We ran r2SCAN meta-GGA on a bismuth-for-yttrium substitution (Bi_Y) in rhombohedral Y2C3N6 [R-3c] (sublattice concentration 1/8) and found that its theoretical largest gap near EF is 3.752 eV and its theoretical gap between the highest occupied and lowest unoccupied levels is 3.752 eV. We ran HSE06 hybrid DFT on a boron-for-gallium substitution (B_Ga) in chalcopyrite CuGaSe2 (sublattice concentration 1/10) and found that its theoretical largest gap near EF is 1.565 eV and its theoretical gap between the highest occupied and lowest unoccupied levels is 1.565 eV. Experimentally, undoped CuGaSe2 (chalcopyrite, I-42d) has a band gap of 1.68 eV. When monoclinic Cd2ZnTe3 [Cc] is calculated with SCAN+rVV10, the theoretical largest gap near EF is 1.058 eV and the theoretical gap between the highest occupied and lowest unoccupied levels is 1.058 eV. We ran HSE06 hybrid DFT on rhombohedral Na3GaF6 [R-3] and found that its theoretical largest gap near EF is 8.550 eV and its theoretical gap between the highest occupied and lowest unoccupied levels is 8.550 eV. We ran DD-PBE0 on a neutral Al vacancy in SnAl2O4 [Ama2] (42-atom cell) (remark: doubtful) and found that its theoretical largest gap near EF is 2.556 eV. We ran HSE06 hybrid DFT on orthorhombic Li5NBr2 [Immm] and found that its theoretical largest gap near EF is 3.336 eV and its theoretical gap between the highest occupied and lowest unoccupied levels is 3.336 eV. We ran DSH on a neutral chlorine vacancy (V_Cl) in monoclinic Rb2ThCl2I4 [C2/m] (periodic cell with 36 atoms) and found that its theoretical largest gap near EF is 3.638 eV, its cell spin magnetic moment is 1 Bohr magnetons and its largest on-site spin moment is 0.305 Bohr magnetons. When RbAuZnS2 [C2/m] is calculated with r2SCAN+D3(BJ)-ATM, the theoretical largest gap near EF is 2.143 eV and the theoretical gap between the highest occupied and lowest unoccupied levels is 2.143 eV. When monoclinic ZnWO4 [P2/c] is calculated with HSE06 hybrid DFT, the theoretical largest gap near EF is 4.524 eV and the theoretical gap between the highest occupied and lowest unoccupied levels is 4.524 eV. We ran TM on a tellurium-for-iodine substitution (Te_I) (3-fold site) in rhombohedral Zr6CI12 [R-3] (sublattice concentration 1/24) and found that its theoretical largest gap near EF is 0.859 eV and its theoretical gap between the highest occupied and lowest unoccupied levels is 0.000 eV. When a neutral oxygen vacancy (V_O) (next to 3 Zn) in monoclinic KNaZn3O4 [Cm] (periodic cell with 27 atoms) is calculated with HSE06 hybrid DFT, the theoretical largest gap near EF is 2.955 eV and the theoretical gap between the highest occupied and lowest unoccupied levels is 2.955 eV. We ran r2SCAN meta-GGA on alpha-quartz SiO2 [P3_221] and found that its theoretical largest gap near EF is 6.588 eV and its theoretical gap between the highest occupied and lowest unoccupied levels is 6.588 eV. When it is measured, the band gap is 8.9 eV (α-quartz).